Computed values

[BEEF-vdW] Pd2Te3 (R-3): theoretical band gap = 0.00 eV
[DFT-HSE06] Cs3RbGe2Cl6Br2 (Amm2): theoretical band gap = 2.39 eV
[DFT-r2SCAN] (11-20)-oriented Hf2PSe surface (R3m), thickness t = 7.2 Å: theoretical band gap = 0.00 eV
[DFT-HSE06] (100)-oriented SnSeTe surface (C2/m), thickness t = 17.5 Å: theoretical band gap = 0.00 eV